At the r2SCAN meta-GGA level, 3C-germanium carbide shows a lattice thermal conductivity in its best direction at 300 K by the Boltzmann equation in r2SCAN of 286.39 W/(m K).

According to r2SCAN meta-GGA, Sr3GeO in Pnma has a lattice thermal conductivity in its best direction at 300 K by the Boltzmann equation in r2SCAN of 2.08 W/(m K).

According to r2SCAN meta-GGA, chalcopyrite magnesium silicon arsenide in I-42d has a lattice thermal conductivity in its best direction at 300 K by the Boltzmann equation in r2SCAN of 21.45 W/(m K) and a share of the lattice thermal conductivity in r2SCAN at 300 K that is left in grains of 50 nm of 29.4 %.

At the r2SCAN meta-GGA level, beta-cadmium oxalate shows a lattice thermal conductivity in its best direction at 300 K by the Boltzmann equation in r2SCAN of 5.96 W/(m K).

According to r²SCAN+rVV10, Mg2In2S5 in P-3m1 has a lattice thermal conductivity in its best direction at 300 K by the Boltzmann equation in r2SCAN of 7.90 W/(m K).

According to r2SCAN meta-GGA, Cd2Sn2AsP3 in C2 has a lattice thermal conductivity in its best direction at 300 K by the Boltzmann equation in r2SCAN of 13.07 W/(m K) and a rise in the lattice thermal conductivity in r2SCAN at 300 K with one isotope of each element of 2.4 %.

At the r2SCAN meta-GGA level, zinc-blende cadmium selenide in F-43m shows a lattice thermal conductivity in its best direction at 300 K by the Boltzmann equation in r2SCAN of 8.27 W/(m K).

According to r2SCAN meta-GGA, indium(III) arsenate in Cmcm has a lattice thermal conductivity in its best direction at 300 K by the Boltzmann equation in r2SCAN of 13.12 W/(m K) and a rise in the lattice thermal conductivity in r2SCAN at 300 K with one isotope of each element of 0.09 %.

According to r2SCAN meta-GGA, AgCd2AlSe4 in I-42m has a lattice thermal conductivity in its best direction at 300 K by the Boltzmann equation in r2SCAN of 1.94 W/(m K).

According to r2SCAN meta-GGA, CuGaSeS in I212121 has a lattice thermal conductivity in its best direction at 300 K by the Boltzmann equation in r2SCAN of 7.28 W/(m K).

At the r2SCAN meta-GGA level, AlTaO4 in Pbcn shows a lattice thermal conductivity in its best direction at 300 K by the Boltzmann equation in r2SCAN of 14.12 W/(m K).

At the r²SCAN+rVV10 level, chalcopyrite silver gallium telluride shows a lattice thermal conductivity in its best direction at 300 K by the Boltzmann equation in r2SCAN of 1.54 W/(m K).

According to r2SCAN meta-GGA, Cu2BeSiTe4 in I-42m has a lattice thermal conductivity in its best direction at 300 K by the Boltzmann equation in r2SCAN of 14.44 W/(m K) and a rise in the lattice thermal conductivity in r2SCAN at 300 K with one isotope of each element of 3.6 %.

At the r2SCAN meta-GGA level, CaSiTeO6 in P312 shows a lattice thermal conductivity in its best direction at 300 K by the Boltzmann equation in r2SCAN of 17.38 W/(m K) and a rise in the lattice thermal conductivity in r2SCAN at 300 K with one isotope of each element of 2.31 %.

At the r2SCAN meta-GGA level, Ba2SrTeO6 in C2/m (temperature: 300) shows a lattice thermal conductivity in its best direction at 300 K by the Boltzmann equation in r2SCAN of 1.00 W/(m K), a mean lattice thermal conductivity with one isotope of each element at 300 K by the Boltzmann equation in r2SCAN of 0.99 W/(m K), a share of the heat-carrying phonons' scattering that is by four-phonon collisions at 300 K by the Boltzmann equation in r2SCAN of 28.4 %, a free path beyond which half of the heat is carried at 300 K by the Boltzmann equation in r2SCAN of 1.7 nm, a lattice thermal conductivity along a at 300 K by the Boltzmann equation in r2SCAN of 0.98 W/(m K) and a lattice thermal conductivity along b at 300 K by the Boltzmann equation in r2SCAN of 0.99 W/(m K).

According to r2SCAN meta-GGA, CuHg2AlTe4 in I-4 (temperature: 300) has a lattice thermal conductivity in its best direction at 300 K by the Boltzmann equation in r2SCAN of 1.26 W/(m K), a mean lattice thermal conductivity with one isotope of each element at 300 K by the Boltzmann equation in r2SCAN of 1.19 W/(m K), a share of the heat-carrying phonons' scattering that is by four-phonon collisions at 300 K by the Boltzmann equation in r2SCAN of 27.8 %, a free path beyond which half of the heat is carried at 300 K by the Boltzmann equation in r2SCAN of 102.6 nm, a lattice thermal conductivity along a at 300 K by the Boltzmann equation in r2SCAN of 1.15 W/(m K) and a lattice thermal conductivity along b at 300 K by the Boltzmann equation in r2SCAN of 1.15 W/(m K).